Simulation summary

According to HSE06 on r2SCAN geometries, an O atom (bonded to 2 In and 1 Ga; 3.79 Å from the defect) at interstitial H (charge -1; as a hydroxyl; nearest metals Zn at 2.6 Å, In at 2.7 Å, In at 2.7 Å, In at 2.7 Å and In at 2.9 Å) in a-InGaZnO4 obtained at a quenching rate of 270 K ps⁻¹ (remark: such values missed their lab check; a learned potential made the glass; it may ionize in a larger cell; metals trap two of the electrons, and in HSE06 such forms are almost never as stable as charge +1) has a C_Q(¹⁷O) of 4.81 MHz.